According to MACE-MPA-0 (machine-learned potential), TlCs2As (space group Amm2) has an average volume per atom of 45.9 A^3/atom.
According to HISS, a neutral U vacancy (V_{U}) in U2N2Te (space group P-3m1) (supercell of 30 atoms) has a cell spin magnetic moment of 18 Bohr magnetons and a maximum site-projected spin moment of 1.651 Bohr magnetons.
At the DFT (PBEsol) level, a GaRh6Sc5(001) slab (space group Immm) (13.3 Å thick) shows a work function Φ of 4.07 eV.
At the vdW-DF2 level, the neutral H interstitial (H_{i}) in Zn2KRb3Ge2 (space group Pm) (supercell of 32 atoms) (remark: doubtful) shows a cell spin magnetic moment of 0.236 Bohr magnetons and a maximum site-projected spin moment of 0.009 Bohr magnetons.
According to DFT (PBEsol), a neutral Ca self-interstitial (Ca_{i}) in AlZn7Ca2 (space group P-4m2) (30-atom supercell, referenced to the pure elements) (remark: doubtful) has an E_form of 1.70 eV.
At the r2SCAN meta-GGA level, a Hf substitutional on Al (Hf_{Al}) in tetragonal AlPt3 (space group P4/mbm) (1-in-8 replacement) shows an a of 5.523 angstrom, a lattice parameter c of 7.814 angstrom, an average nearest-neighbor distance at the 10-coordinate dopant site of 2.788 angstrom and a change in cell volume per atom of 1.011 %.
At the PET-MAD-S 1.6 (machine-learned potential) level, AuAgMg4Ba2Si2 (space group Amm2) shows a VRH shear modulus G of 26.98 GPa, a polycrystalline Young's modulus (Hill) of 67.34 GPa, a highest zone-center phonon frequency of the computed cell of 291.6 1/cm, a formation energy referenced to the I4mm phases of BaMg2AuSi and BaMg2AgSi of 0.947 meV/atom, a VRH Poisson's ratio of 0.248 and an aggregate compressional wave velocity VP of 4.050 km s⁻¹.
According to DFT-LDA, a neutral Sn vacancy (V_{Sn}) (12-fold site) in Sn3Y2Sb (space group I41/amd) (supercell of 24 atoms) has an electronic density of states near the Fermi level (within about 0.4 eV) of 0.499 states/eV per atom.